Computed values

subsurface interstitial N under the Si/Ti-terminated Ti5Si3(0001) surface (2.1 N atoms/nm², most stable site 2.15 to 4.3 Å deep) was studied in rev-vdW-DF2, where its vertical position of N above the clean surface's outermost atoms equals -3.86 Å, its shortest d(N–Ti) equals 2.13 Å and its q_Bader(N) equals -1.71 e.

the transition state for diffusion of N into the Si/Ti-terminated C54-TiSi2(131) surface (axes a < b < c, the most weakly bound atom of an adsorbed layer of 5.4 N atoms/nm² (4 per cell), with the others left on the surface, between its most stable site on the surface and that up to 2.15 Å deep) was studied in rev-vdW-DF2, where its vertical position of N above the clean surface's outermost atoms equals -0.89 Å, its shortest d(N–Si) equals 1.74 Å, its shortest d(N–Ti) equals 1.91 Å, its r(N···N) to the closest other N in the layer equals 2.82 Å and its q_Bader(N) equals -1.71 e.